Calculated properties

YScGe2O7 (#5) was studied in r²SCAN, where its calculated largest energy gap near the Fermi level equals 4.818 eV and its calculated energy of the lowest unoccupied state relative to the highest occupied state equals 4.818 eV.
The (110) surface of ZrNiGe half-Heusler (4.1 Å thin film) was studied in HSE06, where its calculated VBM–CBM gap equals 0.73 eV.
Within optB88-vdW, the (11-20) surface of ordered Mg0.5Cd0.25Zn0.25Te (#160) (4.5 Å thin film) is found to have a VBM depth below vacuum of 5.81 eV.
intermetallic Ru2RhAl3 (#123) was studied in WC, where its density of states N(E) averaged over approximately E_F ± 0.2 eV equals 0.642 states/eV per atom.
Within TPSS, intermetallic RhPt3Cu12 (#123) (remark: doubtful: it includes the strain energy of another functional's geometry) is found to have a formation enthalpy of -0.09 eV/atom.
Within r²SCAN, a neutral Fe monovacancy (next to 8 Fe) in intermetallic Fe7Pt (#229) (32-atom supercell, Pt-rich conditions) is found to have a defect formation enthalpy ΔH_f of 1.72 eV.
A slab model of the (110) surface of intermetallic MnPd4Cu4 (roughly 11 angstroms thick, using the ordered phase's crystallographic axes, outermost copper atoms replaced by gold) was studied in HSE06, where its total magnetic moment per atom equals 0.53 μB per atom.
Within HSE12, the cesium platinum oxide Cs4PtO4 (#87) is found to have a density of states N(E) averaged over approximately E_F ± 0.4 eV of 0.008 states/eV per atom.
Cd on the In site in barium copper indium sulfide BaCu3InS4 (#40) (substituted fraction x = 1/4) was studied in PET-MAD-S 1.6 (machine-learned potential), where its energy of substitution equals 0.12 eV.
Mn on the In site in L12 Ag3In (substituted fraction x = 1/8) was studied in BEEF-vdW (remark: doubtful: the cell isn't fully relaxed), where its energy of substitution equals 0.63 eV.
A neutral In monovacancy (site 2 of 5) in In8N3As5 (#25) (relative to the pure elements, supercell of 32 atoms) was studied in vdW-DF-cx (remark: doubtful: it includes the strain energy of another functional's geometry), where its defect formation enthalpy ΔH_f equals 3.39 eV.
ordered Co3Al1.5Ga2.5 (#6) was studied in HSE06, where its density of states N(E) averaged over approximately E_F ± 0.4 eV equals 0.454 states/eV per atom.
Within r²SCAN, intermetallic SrAgAl5Ga (#99) is found to have a density of states N(E) averaged over approximately E_F ± 0.4 eV of 0.243 states/eV per atom and a ΔH_mix relative to SrAgAl6 (P4/mmm) and SrAgGa6 (P4/mmm) of -44.99 meV atom⁻¹.
Within PET-OMAD-S (machine-learned potential), the vanadium tungsten silicide VW2Si6 (#21) is found to have a bulk modulus of 203 GPa.
A neutral Mn-on-Al antisite (next to 9 Al and 2 Co) in MnCoAl12 (Amm2) (42-atom cell, from the pure elements) was studied in optB86b-vdW (remark: doubtful: it includes the strain energy of another functional's geometry), where its defect formation enthalpy ΔH_f equals -0.01 eV.
The (110) surface of yttrium rhodium antimonide YRhSb (#216) (9.1 Å thin film) was studied in N12, where its surface energy per unit area equals 1.08 J m-2.
Br on the Se site in a sheet of NbWS3Se (substituted fraction x = 1/6) was studied in r2SCAN-L, where its density of states N(E) averaged over approximately E_F ± 0.4 eV equals 0.395 states/eV per atom.
Within HSE06, Ta on the Nb site in gallium niobate (#13) (substituted fraction x = 1/8) is found to have a calculated largest energy gap near the Fermi level of 4.782 eV and a calculated energy of the lowest unoccupied state relative to the highest occupied state of 4.782 eV.
The (010) surface of intermetallic Ta2Nb3Ru (#65) (20.4 Å thin film) was studied in PBEsol, where its work function equals 4.50 eV.
A neutral interstitial Li atom in calcium scandium copper selenide CaScCuSe3 (#11) (24 atoms/cell) was studied in r²SCAN, where its maximum atomic displacement in the host lattice equals 0.270 Å.
Within PBEsol, intermetallic TaVMo (#74) is found to have an atomic volume of 15.6 Å³/atom.
Within PBEsol, neutral Sc on the Zr site (site 2 of 4) in intermetallic ScHfZr6 (#38) (32 atoms/cell) is found to have a density of states N(E) averaged over approximately E_F ± 0.4 eV of 0.987 states/eV per atom.
Within r²SCAN, the (010) surface of titanium vanadium carbide Ti2V2C3 (#12) (7.5 Å thin film) (remark: doubtful: it includes the strain energy of another functional's geometry) is found to have a surface energy per unit area of 3.52 J m-2.
The (11-20) surface of ordered AlP0.4Sb0.6 (#160) (6.2 Å thin film) was studied in HSE06, where its VBM depth below vacuum equals 5.49 eV.